## YRh2GaSi (P4/nmm)
MACE-MPA-0 (machine-learned potential) results
remark: without LO-TO splitting
ω_max(Γ): 383 cm-1

## gray arsenic (No. 166), +1.5% uniaxial strain along [11-20]
r2SCAN+D3(BJ) results
strain energy Es: 1.278 meV/atom
uniaxial normal stress (compression negative): 1.361 GPa

## RhRu7 (No. 225)
BEEF-vdW results
volume per atom: 14 Å³/atom

## HfMoW2Si4 (No. 47)
HSE06 hybrid DFT results
enthalpy of formation: 0.0 eV atom⁻¹